First-principles data

Formula, Symmetry, System, Functional, Remark, Result
Sb2Se, "P-3m1, No. 164", -, r2SCAN+D4, -, ρ_calc 6.10 g/cm^3; energy relative to competing phases 22 meV/atom; density of states at the Fermi level 0.04 per eV per atom
NaPtCu, "P4/nmm, No. 129", -, r2SCAN+rVV10, -, shear modulus 13 GPa; elastic modulus (E) 36 GPa
Ca2BN, Cmcm, neutral N vacancy, r2SCAN meta-GGA, -, M_tot(with vacancy) − M_tot(pristine) 0.00 Bohr magnetons
Li3Mn(IO3)6, "P-1, No. 2", -, r2SCAN meta-GGA, -, cell volume per atom 14.3 Å³/atom
Ni8Zn, "Immm, No. 71", -, r2SCAN+rVV10, -, magnetic moment per atom 0.56 μB/atom
Sr8Cu7CdF32, Immm, -, r2SCAN+U, -, bulk modulus B 73 GPa
Ca4FeO6, R-3c, (11-20) surface, r2SCAN meta-GGA, -, VBM depth below vacuum 3.21 eV
BiMoO4, "P-1, No. 2", -, r2SCAN meta-GGA, -, cell volume per atom 14.7 Å³/atom
Sc3S4, "C2/m, No. 12", -, r2SCAN meta-GGA, -, formation enthalpy -2.22 eV atom⁻¹
CdAlAsSe, "R3m, No. 160", -, r2SCAN meta-GGA, -, shear modulus 28 GPa; elastic modulus (E) 74 GPa
HoClF2, "P4_2/mnm, No. 136", -, r2SCAN+rVV10, 4f levels left out, theoretical electronic band gap 6.31 eV
PtAu2, "P-3m1, No. 164", (0001) facet, the study of adsorption in HSE06 (starting from r2SCAN's structures), -, hydrogen adsorption energy calculated with the HSE06 hybrid functional 0.08 eV; E_ads of CO (HSE06) -0.32 eV; ΔE_ads(H) − ΔE_ads(CO) (HSE06) 0.40 eV